At the TM level, B1 In5 P6 in C2/m, no. 12 shows a V/N of 19 Å³/atom.
According to r2SCAN, Cu3 O6 Sc1 in Cmmm, no. 65 has a V/N of 10 Å³/atom.
According to HSE06, Bi1 Ga1 O6 W1 in P312, no. 149 has a V/N of 13 Å³/atom.
According to r2SCAN, Zr3AlN in Cmcm (+1% uniaxial strain along [010]) has a V/N of 18 Å³/atom.
At the PBEsol level, Ag1 Cu4 Rh3 in Cm, no. 8 shows a V/N of 13 Å³/atom.
At the r2SCAN level, In7 Pb5 in Pmm2, no. 25 ((001) biaxial strain, ε = +0.75%) shows a V/N of 29 Å³/atom.
According to PET-OMat-S (machine-learned potential), ZrTi2GeO8 in Cm (at 10 GPa) has a V/N of 12 Å³/atom.
According to PET-OMat-S (machine-learned potential), Ba2 F6 Ni1 in P-3m1, no. 164 has a V/N of 15 Å³/atom.
At the r2SCAN level, Al1 Co3 Ti2 in R-3m, no. 166 shows a V/N of 13 Å³/atom.
According to r2SCAN, Sn7Se5Te2 in R-3m has a V/N of 29 Å³/atom.
At the PBEsol level, Cu1 Pd2 Zr3 in Cmmm, no. 65 shows a V/N of 18 Å³/atom.
According to PBEsol, Sc4RuCo in I422 (at 4 GPa) has a V/N of 18 Å³/atom.